DFT results

gaseous Ta(NH2)3, name: triamidotantalum by CCSD(T)//ωB97X-D3(BJ) (remark: not checked against measurements) => VIE 5.92 eV, first adiabatic ionization energy 5.69 eV
gaseous Ru(dmbd)(CO)3, name: tricarbonyl(2,3-dimethylbutadiene)ruthenium by ωB97M-V//ωB97X-D3(BJ) (remark: not checked against measurements) => VIE 8.07 eV, first adiabatic ionization energy 7.32 eV, adiabatic electron affinity including structural rearrangement of the anion 0.14 eV, vertical detachment energy (VDE) of the structurally rearranged anion 2.02 eV
gaseous BF3(SMe2), name: (dimethyl sulfide)trifluoroboron by PBE0-D3(BJ)//ωB97X-D3(BJ) (remark: not checked against measurements) => VIE 10.32 eV, AIE (cation is a loosely bound fragment complex) 8.76 eV, electron affinity (adiabatic, anion in loosely held pieces) 0.30 eV, vertical detachment energy of the anion (weakly bound fragments) 3.90 eV
gaseous GeH2(NCMe), name: (acetonitrile)dihydridogermanium by PBE0-D3(BJ)//ωB97X-D3(BJ) (remark: not checked against measurements) => VIE 7.64 eV, first adiabatic ionization energy 7.01 eV, electron affinity (adiabatic, anion in loosely held pieces) 0.90 eV, vertical detachment energy of the anion (weakly bound fragments) 1.64 eV
gaseous Cu(CNMe), name: (methyl isocyanide)copper by r2SCAN-D4//ωB97X-D3(BJ) (remark: not checked against measurements) => VIE 5.86 eV, first adiabatic ionization energy 5.82 eV, electron affinity (adiabatic, anion in loosely held pieces) 0.59 eV, vertical detachment energy of the anion (weakly bound fragments) 1.70 eV
gaseous PdH, name: palladium monohydride by CCSD(T)//ωB97X-D3(BJ) (remark: not checked against measurements) => VIE 8.52 eV, first adiabatic ionization energy 8.51 eV, EA (vertical) 1.31 eV, EA_ad 1.32 eV, first VDE of the corresponding monoanion 1.31 eV
gaseous CoCp(CO)2, name: dicarbonyl(cyclopentadienyl)cobalt by ωB97M-V//ωB97X-D3(BJ) (remark: unsure, as CCSD(T) disagrees; the double hybrid and the other functionals disagree) => VIE 7.36 eV
gaseous TiHF, name: fluorohydridotitanium by ωB97M-V//ωB97X-D3(BJ) (remark: not checked against measurements) => VIE 7.84 eV, first adiabatic ionization energy 7.61 eV
gaseous Hf(MeCp)Me, name: methyl(methylcyclopentadienyl)hafnium by ωB97M-V//ωB97X-D3(BJ) (remark: not checked against measurements; spin-contaminated) => VIE 6.33 eV, first adiabatic ionization energy 5.96 eV, EA (vertical) 0.30 eV, EA_ad 0.35 eV, first VDE of the corresponding monoanion 0.36 eV
gaseous ZnEt(SMe), name: ethyl(methanethiolato)zinc by B2GP-PLYP-D3(BJ)//ωB97X-D3(BJ) (remark: not checked against measurements) => VIE 8.59 eV, first adiabatic ionization energy 8.40 eV, EA_ad -0.02 eV, first VDE of the corresponding monoanion 0.92 eV
gaseous MgI(OH), name: hydroxoiodomagnesium by B2GP-PLYP-D3(BJ)//ωB97X-D3(BJ) (remark: not checked against measurements) => VIE 9.71 eV, first adiabatic ionization energy 9.44 eV, EA (vertical) 0.22 eV, EA_ad 0.80 eV, first VDE of the corresponding monoanion 1.65 eV
gaseous Rh(MeCp)(C2H4)2, name: bis(ethylene)(methylcyclopentadienyl)rhodium by PBE0-D3(BJ)//ωB97X-D3(BJ) (remark: not checked against measurements) => VIE 7.19 eV, first adiabatic ionization energy 6.69 eV
gaseous TaOF3, name: trifluorooxotantalum by CCSD(T)//ωB97X-D3(BJ) (remark: not checked against measurements) => VIE 12.99 eV, first adiabatic ionization energy 12.06 eV, EA_ad 0.94 eV, first VDE of the corresponding monoanion 2.23 eV
gaseous WCl2Br3, name: tribromodichlorotungsten by B2GP-PLYP-D3(BJ)//ωB97X-D3(BJ) (remark: not checked against measurements) => VIE 8.16 eV, first adiabatic ionization energy 8.09 eV, EA (vertical) 3.02 eV, EA_ad 3.32 eV, first VDE of the corresponding monoanion 3.42 eV
gaseous Ta(NMe2), name: (dimethylamido)tantalum by CCSD(T)//ωB97X-D3(BJ) (remark: not checked against measurements; not a one-electron transition, so may not be a spectrum's first strong band) => VIE 6.69 eV
gaseous TiCl(OMe), name: chloro(methoxo)titanium by ωB97M-V//ωB97X-D3(BJ) (remark: not checked against measurements) => VIE 7.40 eV, first adiabatic ionization energy 7.15 eV, EA (vertical) 0.89 eV, EA_ad 0.95 eV, first VDE of the corresponding monoanion 0.96 eV
gaseous BH(CO), name: carbonylhydridoboron by PBE0-D3(BJ)//ωB97X-D3(BJ) (remark: not checked against measurements) => VIE 9.65 eV, first adiabatic ionization energy 9.40 eV, EA (vertical) 0.95 eV, EA_ad 1.05 eV, first VDE of the corresponding monoanion 1.14 eV
gaseous AsCl2(OEt), name: dichloro(ethoxy)arsine by B2GP-PLYP-D3(BJ)//ωB97X-D3(BJ) (remark: not checked against measurements) => VIE 10.52 eV, EA_ad 1.32 eV, first VDE of the corresponding monoanion 3.27 eV
gaseous RhO(OH)2, name: dihydroxooxorhodium by B2GP-PLYP-D3(BJ)//ωB97X-D3(BJ) (remark: not checked against measurements) => VIE 10.42 eV, EA (vertical) 1.72 eV
gaseous MoCl5(NH2), name: amidopentachloromolybdenum by PBE0-D3(BJ)//ωB97X-D3(BJ) (remark: not checked against measurements) => VIE 10.16 eV, IE_ad (rearranged cation structure) 8.70 eV, EA (vertical) 3.93 eV, EA_ad 4.34 eV, first VDE of the corresponding monoanion 4.48 eV
gaseous ReMe4, name: tetramethylrhenium by ωB97M-V//ωB97X-D3(BJ) => VIE 6.33 eV
gaseous LaCl3, name: lanthanum trichloride by r2SCAN-D4//ωB97X-D3(BJ) => VIE 10.38 eV
gaseous GeH2Br2, name: dibromogermane by CCSD(T)//ωB97X-D3(BJ) => VIE 10.68 eV
gaseous Zn(NHMe), name: (methylamido)zinc by r2SCAN-D4//ωB97X-D3(BJ) (remark: not checked against measurements) => VIE 7.73 eV, EA (vertical) 1.04 eV, EA_ad 1.17 eV, first VDE of the corresponding monoanion 1.39 eV